Computed values

r2SCAN+D3(BJ)-ATM run on HgGa2Se3Te (P1), Ag substituting for Hg, 1 in 5 (remark: doubtful: it includes the strain energy of another functional's geometry) finished: ΔE_sub = 0.9 eV
DFT (LDA) run on FeCoPBr (Pmm2), sheet, 4 layers finished: computed energy band gap = 0.0 eV